DFT (PBEsol) gives wurtzite carborundum (+2% biaxial strain in the (0001) plane, other dimensions held) an ε(0) of 10.9. In experiments on unstrained SiC (cubic), the static permittivity is 9.72 (298 K, from infrared).